Sc₂Rh₄GaGe in No. 123 by r²SCAN → distance between the nearest rhodium and gallium atoms 2.68 Å, distance between the nearest rhodium and germanium atoms 2.68 Å, distance between the nearest scandium and rhodium atoms 2.68 Å